Calculated properties

According to DFT (r2SCAN), Sr3Ag8 [Immm, No. 71] has a color coordinate L* of 85, a redness (a*) of 0.00, a b* value of 1 and a CIELAB chroma of 1.

At the DFT (r2SCAN) level, Hf3NbFe8 [R3m, No. 160] shows a local magnetic moment on Nb of -0.84 μB.

According to r2SCAN+rVV10 shifted to the HSE06 gap, C15H18ClF2NO [C2, No. 5] has a refractive index n along [010] at λ = 589 nm of 1.67, an index of refraction at 589 nm along a principal axis tilted 9° from a of 1.71 and a refractive index at 589 nm approximately along c* of 1.77.

At the r2SCAN+U shifted to the HSE06 gap level, Sr2PbMnO6 [P2_1/c, No. 14] shows a RI (λ = 589 nm, ⊥ ab plane) of 2.82, a refractive index n along [100] at λ = 589 nm of 2.85 and a refractive index n along [010] at λ = 589 nm of 2.85.

At the DFT (r2SCAN) level, LaRhAg2 [I4/mmm, No. 139] shows a modulus of elasticity in shear of 28.8 GPa, a Young's modulus of 78.6 GPa, a Poisson's ratio σ of 0.36, a mass density of 9.54 g cm⁻³, a bulk modulus (K) of 94.7 GPa and an AU of 3.2.

According to DFT (r2SCAN), La2YCuS5 [Pnma, No. 62] has an n-type DOS effective mass of 0.76 mₑ, an effective DOS Nc (T = 300 K) of 1.7e+19 cm⁻³, an energy separation to the next conduction band of 0.19 eV, an effective hole mass of 2.4 mₑ, a hole density-of-states effective mass of 2.7 mₑ and an effective density of states in the valence band at 300 K of 1.1e+20 cm⁻³.

According to DFT (r2SCAN), Zr5Ge2Bi2 [Cmce, No. 64] has a mean Bader effective charge QB of Zr of 1.25 e, a mean Bader effective charge QB of Ge of -1.69 e and a mean Bader effective charge QB of Bi of -1.43 e.

At the DFT (r2SCAN) level, PmCuMgSe3 [P21/m] (remark: 4f levels left out) shows an E above hull of 13 meV per atom and a mass density of 5.86 g cm⁻³.

At the r2SCAN+rVV10 level, Sr2IrN [P4/mmm, No. 123] shows an Ir 5d orbital occupancy per atom of 7.8, a mean energy of the filled iridium 5d states measured from the Fermi level of -2.98 eV, a N 2p orbital occupancy per atom of 4.3 and a mean energy of the filled nitrogen 2p states measured from the Fermi level of -5.19 eV.

According to r2SCAN+rVV10, recoil-free γ-ray resonance absorption by neptunium-237 in K3CeNp3S8 [R-3m, No. 166] has a Np Mössbauer isomer shift with respect to NpAl2 of 15 mm/s.

At the r2SCAN+rVV10 level, LiAgH2F8 [P-1, No. 2] shows an Ag 4d orbital occupancy per atom of 8.3, a centroid of the occupied Ag 4d PDOS (E_VBM = 0) of -5.34 eV, a H 1s orbital occupancy per atom of 0.2, a centroid of the occupied H 1s PDOS (E_VBM = 0) of -4.81 eV, a F 2p orbital occupancy per atom of 5.5 and a centroid of the occupied F 2p PDOS (E_VBM = 0) of -1.61 eV.

According to DFT (r2SCAN), CaLaCu [Cmcm, No. 63] has a modulus of elasticity in shear of 10.2 GPa, a Young's modulus of 27.1 GPa, a Poisson's ratio σ of 0.33, a mass density of 4.33 g cm⁻³, a bulk modulus (K) of 25.4 GPa and an AU of 3.3.